When a Hf atom (bonded to 7 O at 2.07 to 2.24 Å and 1 N at 2.73 Å; bonded to the added O; 2.6 Å into the amorphous HfO2 from the electrode's outer plane) at interstitial O (1.8 Å into the amorphous HfO2 from the electrode's outer plane) in a stack of TiN(001)/amorphous HfO₂/TiN(001) with an excess of 5.2 O atoms nm⁻² is calculated with r2SCAN ΔSCF (remark: atoms' shifts narrowly missed their lab check; one small model of the interface; the stack has a lower, rebuilt form; includes a wider rearrangement of the stack; atoms move off their sites; the oxide's binding energies are probably too high), the offset of the solid's Fermi-referenced Hf 4f binding energy from the vacuum-referenced Hf 4f ionization energy of gaseous HfF₄ is -9.02 eV.

We ran LAK ΔSCF on r2SCAN geometries on a Hf atom (bonded to 7 O at 2.05 to 2.35 Å; 3.1 Å into the amorphous HfO2 from the electrode's outer plane) in a stack of W(110)/a-HfO₂/W(110) stack with 6.2 extra O atoms per nm² (remark: atoms' shifts narrowly missed their lab check; one small model of the interface; the stack has a lower, rebuilt form; a final state screened by an electron from the metal, up to 1 eV under the poorly screened one; the oxide's binding energies are probably too high) and found that its offset of the solid's Fermi-referenced Hf 4f binding energy from the vacuum-referenced Hf 4f ionization energy of gaseous HfF₄ is -8.40 eV.